DFT results

When an O atom (neighbours Ga at 1.79 Å (which has 4 O), Zn at 2.08 Å (4 O), In at 2.21 Å (6 O), In at 2.28 Å (5 O); 2.61 Å from the defect) at interstitial H (charge -1; as H on metal; nearest metals In at 1.8 Å, Zn at 2.0 Å, Zn at 2.4 Å, Zn at 2.5 Å and In at 3.2 Å) in InGaZnO<sub>4</sub> in a low-density amorphous state at 5.24 g/cm³ is calculated with DFT-r2SCAN (remark: such values missed their lab check; a learned potential made the glass; usually not the lowest form at this charge), the ¹⁷O NMR quadrupolar coupling parameter C_Q is -3.90 MHz and the asymmetry η<sub>Q</sub> of the quadrupole coupling tensor is 0.28.